## Hf4CoCu (C2/m), -1.5% [010] uniaxial strain
DFT-PBE results
density of states within about 0.2 eV of the Fermi level: 0.761 states/eV per atom
spin polarisation near the Fermi level: 3.14 %
largest spin moment on one atom: 0.837 μB
energy relative to the unstrained cell: 2.043 meV/atom
uniaxial stress, positive in tension: -2.529 GPa

## AlInGa4As6 (Cm)
MACE-MPA-0 (machine-learned potential) results
volume: 24.6 Å³ per atom

## AuRuC2O6 (R-3)
PET-OMat-S (machine-learned potential) results
remark: doubtful: it relaxed to a cell whose proportions differ from the given one's by over 8%
volume: 11.4 Å³ per atom

## wurtzite ZnSe (P63mc), (0001) plane strained biaxially by +2%
DFT-PBEsol results
energy relative to the unstrained cell: 6.406 meV/atom
mean in-plane stress, positive in tension: 2.476 GPa